HSE06 predicts that calcium metagermanate (space group C2/c, #15) has a calculated E_g^dir of 5.18 eV.
r²SCAN+rVV10 predicts that the (101) facet of Sc5GeTe5 (space group C2/m, #12) has a γ_surf of 0.64 J m⁻².
PBEsol+U+V (U and V by linear response) predicts that SrNi4O8 (space group R-3m, #166) (element: Ni) has a largest magnetic moment on any atom calculated with PBEsol+U+V of 1.68 Bohr magnetons.
HSE06 (on a learned potential's structures, which DFT didn't relax again where its forces were small, with any size correction from that potential's own relaxations, and in HSE06's lattice) gives rutile titanium(IV) oxide (space group P42/mnm, #136) an E_m(V_O) for 3D percolation (HSE06) of 1.12 eV.
r2SCAN gives Li2Ti3O7 (space group P21/m) an atomic volume of 10.9 Å3/atom.
the study of a defect in DD-RSH-CAM (with r²SCAN's lattice and size correction) gives zirconium at the niobium position in SnNbO4 (space group Cm, #8) a DD-RSH-CAM donor ionization energy of 1.20 eV, a defect acceptor ionization energy E_A − E_V from DD-RSH-CAM of 1.37 eV and a distance of the deepest charge transition level from the closer band edge, calculated with DD-RSH-CAM of 1.20 eV.
rev-vdW-DF2 predicts that Cs2SiAs2 (space group Ibam, #72) has a ρ_calc of 4.18 g/cm^3 and a decomposition energy (negative if stable) of -95 meV per atom.
HSE06 gives Pr3SbO7 (space group Cmcm, #63) (remark: without spin-orbit coupling) a minimum vertical separation between the two lowest conduction bands near the CBM (HSE06, up to 5 eV) of 1.15 eV.
r2SCAN predicts that Hf13Ti26C26O (space group R-3, #148) (nonmagnetic calculation) has a formation energy from the elements of -0.91 eV/atom.
r2SCAN gives Ca4AlTi3Si4O19F (space group P-1, #2) a formation energy from the elements of -3.35 eV/atom.
r²SCAN+rVV10 gives a neutral magnesium vacancy defect in NaMgSb (space group P4/nmm, #129) a net magnetic moment of the vacancy supercell relative to the pristine supercell of 0.75 Bohr magnetons.
r2SCAN predicts that MgTeO4 (space group P2/c, #13) has a high-frequency dielectric constant ε_∞ (r2SCAN) of 3.60.